formula & space group & case & method & remark & result \\
\hline
α-cristobalite SiO2(101) with 4.9 single silanols per nm² & - & band of the Si-O stretch of OH bonded to Si (mixed with the bend of OH bonded to Si; motion of the slab's own bonds; 5 modes per cell) at the reacting site before the step O-SiMe3* + HfCl4 → O-HfCl3* + SiMe3Cl (earlier: SiMe3(NMe2) binds at O-H and loses NMe2 as HNMe2), 1.6 nm² cell & r²SCAN+rVV10 & such values missed their lab check in r2SCAN+rVV10 & harmonic vibrational frequency of the band's lowest mode 894 cm^-1; max. harmonic freq. in the band 976 cm^-1 \\
a-Ga-Zn-O (cation ratio Ga:Zn = 1:5) & - & H atom (neighbours Zn at 1.68 Å (which has 4 O), Zn at 1.78 Å (4 O); nearest O at 2.67 and 2.86 Å) at interstitial H (charge -1; as H on metal; nearest metals Zn at 1.7 Å, Zn at 1.8 Å, Zn at 2.8 Å, Zn at 3.3 Å and Zn at 3.4 Å) & LAK on r²SCAN geometries & such values missed their lab check, which had only other elements; a learned potential made the glass; usually not the lowest form at this charge; the sign means little, as η is near 1 & C_Q(²H) -0.037 MHz; electric field gradient asymmetry parameter 0.94 \\
the reaction HCOOH* → CHOH* + O* on Mo(110) precovered with 2.3 (EtCp) per nm² & - & 1.75 nm² cell & rev-vdW-DF2 & this method missed its lab check on clean surfaces' barriers; any barrier to entering the layer is left out & E_TS relative to the gas-phase reactant -0.85 eV \\
freestanding (0001)-oriented film of wurtzite ZnO (P63mc, 7 cation layers thick) & - & 2×2 cell, with 2 × (OH⁻ added on the positive face and H⁺ added on the negative face), doped with 1 Ga for Zn and 1 N for O per 36 Å² cell, dopants in the outermost cation layer at the polarization's positive face & r²SCAN+rVV10 & not checked against measurements & layer-resolved mean bond-vector change on doping, cation layer 7 from the positive polar surface 0.00 angstrom \\
sulfur vacancy with an added nitrogen atom near the interface of amorphous SiO2 deposited on monolayer MoS2 & - & z = 1.5 Å into the MoS2 monolayer, with z = 0 at interface 1 & r²SCAN+rVV10 & one site in one model; not checked against measurements & energy released on binding a free N atom, with the defect in charge state 0 both before and after 5.88 eV; binding energy relative to a free N atom, positive if bound, Fermi level at the valence-band top of 1L MoS2 5.88 eV; binding energy of N relative to the free atom (positive = bound), Fermi energy at the gap centre of monolayer MoS2 6.11 eV \\
a-Ga-Zn-O (cation ratio Ga:Zn = 5:1) & - & Ga atom (neighbours O at 1.87, 1.89, 1.99, 2.04 and 2.09 Å; nearest metal Ga at 2.80 Å; 2.22 Å from the defect) at an O vacancy holding two H (charge +1; as two H on metals; the missing O was bonded to 2 Ga and 1 Zn; nearest metals Ga at 1.8 Å, Ga at 2.2 Å, Zn at 2.3 Å, Ga at 2.9 Å and Ga at 3.2 Å) & HSE06 on r²SCAN geometries & a learned potential made the glass; the structure isn't a minimum in HSE06; this form is never the stable one in HSE06 & site-projected s spin magnetisation (PAW sphere) -0.001 electrons; p component of the local spin magnetization in the PAW sphere 0.000 electrons; local d spin magnetization in the PAW sphere 0.000 electrons \\
amorphous In-Ga oxide (In:Ga = 1:2) & - & Ga atom (bonded to 4 O; 2.51 Å from the defect) at interstitial H (charge +1; as a hydroxyl; nearest metals Ga at 2.4 Å, Ga at 2.5 Å, In at 2.5 Å, Ga at 2.6 Å and In at 2.8 Å) & DFT-r2SCAN & such values missed their lab check; a learned potential made the glass & ⁷¹Ga NMR quadrupolar coupling parameter C_Q 13.2 MHz; electric field gradient asymmetry parameter 0.81 \\
4H-SiC(000-1):H (1 ML, one H per top C atom) & - & etch step (*Si)3CH + O(g) → (*Si)3C• + OH(g) (O• taking H), 0.98 nm² supercell & rev-vdW-DF2//r²SCAN+rVV10 & r2SCAN+rVV10 missed its lab check on barriers; its electronic state is in doubt; on the hexagonally stacked one of this polytype's two terraces; semilocal DFT tends to lower or remove radicals' barriers & E_TS − E_products(ads) 0.35 eV; overall energy barrier, desorption included (largest energy rise from any state to any later state) 0.65 eV \\
GaAs(110) with OH singly bound to each top Ga and H singly bound to each top As & - & etch step *Ga + *AsH + HF(g) + NH3(g) → *Ga-F + *AsH-H + NH3(g) (HF splitting its H-F bond over Ga and AsH, with NH3 as the proton's relay), 1.35 nm² supercell & RPBE//r²SCAN+rVV10 & not checked against measurements; an adsorbed atom ends beneath the surface; the surface is metastable, as it has a lower form & energy of the separated products relative to the separated reactants, at the most favourable site found 0.24 eV \\
ordered Ga0.125Al0.875N & Cm & silver-on-aluminum substitution, alloy with ordered site occupancy, 2a crystallographic site with 4 adjacent nitrogen atoms, 1.90 Å away on average & r²SCAN with HSE06 band edges & - & ZPL energy for hole capture by the -2 charge state 2.68 eV; Franck–Condon shift for hole capture at charge -2 0.53 eV; ⟨ħω⟩ (h⁺ capture, initial q = -2) 63 meV; HR factor S, lower limit (h⁺ capture, charge state -2) 8.3; classical activation energy for non-radiative capture of a hole by the defect with charge -2 2.20 eV; free-to-bound emission linewidth at 300 K (hole capture in charge state -2) 0.47 eV \\
zircon-type HfSiO4 & - & titanium-vacancy pair (Ti(Hf)–V(Hf)), charge -1, spin 1/2, about C1 symmetry, nucleus: Ti with 7 O at 1.81 to 2.15 Å, part of the defect, 4.0 Å from the atom with the most spin & DFT-HSE06 & not checked against measurements; this charge is never the stable one & C_Q(⁴⁷Ti) -50.6 MHz; asymmetry parameter η 0.24 \\
MgAl2O4 spinel & Fd-3m & Nb on Mg's site & DFT-r2SCAN & the spin is unsure & number of unpaired electrons (q = +3) 0.0; number of unpaired electrons (q = +2) 1; number of unpaired electrons (q = +1) 2; number of unpaired electrons (q = 0) 3; number of unpaired electrons (q = -2) 3; Nb local moment for q = +2 (PAW sphere) 0.79 μ_B \\
gas-phase dissociative ionization e⁻ + ZnEt2(OH2) → ZnEt2 + H2O⁺ + 2 e⁻ & - & - & CCSD(T)//ωB97X-D3(BJ) & not checked against measurements & thermodynamic threshold energy at 0 K 12.78 eV \\
monoclinic ZrO2 & - & nitrogen-scandium pair (N(O)–Sc(Zr)), charge -1, spin 1/2, on the O site with 4 Zr at a mean 2.21 Å, about C1 symmetry, nucleus: O with 3 Zr at 2.13 to 2.25 Å and 1 Sc at 2.20 Å, 2.75 Å from the atom with the most spin & r²SCAN on HSE06 geometries & this charge is never the stable one; in a test radical the isotropic part was over 25% off the all-electron value & ¹⁷O isotropic hyperfine coupling constant -11.1 MHz; axial component of the ¹⁷O hyperfine tensor, (A∥ − A_iso)/2 -5.65 MHz \\
Si vacancy near the interface between SiO2 and relaxed Si0.25Ge0.75(001) & - & 8.0 angstroms inside the Si0.25Ge0.75 from interface 1, at a site with 3 Ge and 1 Si bonds & DFT-HSE06 & one site in one model; includes a wider rearrangement of the stack; not converged with the cell's size; this method missed its lab check & ε(0/-1) − E_VBM, Si0.25Ge0.75 0.18 eV; depth of the (0/-1) level below the Si0.25Ge0.75 conduction band minimum 0.66 eV; 0/-1 trap level above the valence band edge of amorphous SiO2 4.54 eV; thermodynamic transition level (0/-1), energy below the conduction band minimum of amorphous SiO2 2.93 eV; ε(-1/-2) − E_VBM, Si0.25Ge0.75 0.37 eV; depth of the (-1/-2) level below the Si0.25Ge0.75 conduction band minimum 0.46 eV \\
SiO2 on (001)-oriented Si & - & Si atom (bonded to 1 O at 1.61 Å, 1 H at 1.70 Å and 2 Si at 2.29 Å; bonded to the added H; 1.0 Å into the Si from the interface) at a regular Si-Si bond with added H (charge +1; 0.1 Å into the Si from the interface) in a stack & HSE06 ΔSCF & atoms' shifts narrowly missed their lab check; one small model of the interface; the passivant doesn't stay bonded at the defect; the named bond stays whole, and another breaks; the frozen core made Si's shifts 12% too large in test molecules & Si 2p core-level shift relative to the same atom in the defect-free structure 1.11 eV \\